formula & symmetry & case & functional & remark & result \\
\hline
NbSe$_{2}$ & P6$_{3}$mc & - & rev-vdW-DF2 & - & average DOS within approximately ±0.4 eV of the Fermi level 0.541 states/eV per atom \\
ZrHf$_{2}$GeN$_{4}$O$_{2}$ & P4mm & (1+1) SL & PBEsol & - & average DOS within approximately ±0.4 eV of the Fermi level 0.059 states/eV per atom \\
SnInAu$_{2}$ & P-6m2 & (1+1) SL & PBEsol & - & average DOS within approximately ±0.4 eV of the Fermi level 0.330 states/eV per atom; G$_{VRH}$ 22.58 GPa; Hill Young's modulus E$_{H}$ 62.60 GPa; largest normal-mode wavenumber at the simulation cell's Brillouin-zone center 155.5 1/cm; polycrystalline Poisson's ratio ν (Hill average) 0.387; longitudinal wave speed c$_{L}$ in a polycrystal 3.213 km/s \\
Co8NiPd & Pmmm & 1 + 1 superlattice & r2SCAN & - & average DOS within approximately ±0.4 eV of the Fermi level 0.863 states/eV per atom; spin polarization around the Fermi energy -69.25 %; highest spin moment of any atom 1.947 Bohr magnetons \\
Sr2AgPdAu8 & P-6m2 & 1 + 1 superlattice & rSCAN & doubtful & average DOS within approximately ±0.4 eV of the Fermi level 0.301 states/eV per atom \\
LaFe2Sn2 & I4/mmm & - & PBEsol & - & average DOS within approximately ±0.4 eV of the Fermi level 1.017 states/eV per atom; spin polarization around the Fermi energy -43.73 %; highest spin moment of any atom 2.508 Bohr magnetons \\
CuPdTe$_{2}$Se$_{2}$ & P2/m & (1+1) SL & TASK & - & average DOS within approximately ±0.4 eV of the Fermi level 0.493 states/eV per atom \\
BaScN3 & Pm-3m & - & PBEsol & - & average DOS within approximately ±0.4 eV of the Fermi level 1.049 states/eV per atom; largest normal-mode wavenumber at the simulation cell's Brillouin-zone center 566.7 1/cm \\
Ti8CoIr & P21/m & 2 + 2 superlattice & PBEsol & - & average DOS within approximately ±0.4 eV of the Fermi level 1.264 states/eV per atom \\
AlPtMg & P6$_{3}$/mmc & - & LDA & - & average DOS within approximately ±0.4 eV of the Fermi level 0.305 states/eV per atom \\
BaSrCu2Ge4 & Amm2 & 1 + 1 superlattice & v2-sregTM & - & average DOS within approximately ±0.4 eV of the Fermi level 0.397 states/eV per atom \\
HfZrC2 & P63/mmc & - & PBEsol & - & average DOS within approximately ±0.4 eV of the Fermi level 0.174 states/eV per atom \\
PbSnTi$_{6}$ & P-3 & (3+3) SL & r2SCAN & - & average DOS within approximately ±0.4 eV of the Fermi level 1.375 states/eV per atom \\
Ga$_{2}$Ti$_{4}$GeC & P-3m1 & (1+1) SL & r2SCAN & - & average DOS within approximately ±0.4 eV of the Fermi level 0.614 states/eV per atom \\
La4GePTe2 & Cmmm & - & PBEsol & - & average DOS within approximately ±0.4 eV of the Fermi level 0.404 states/eV per atom \\
ZnY$_{3}$Mg$_{2}$ & P-3m1 & - & WC & - & average DOS within approximately ±0.4 eV of the Fermi level 1.013 states/eV per atom \\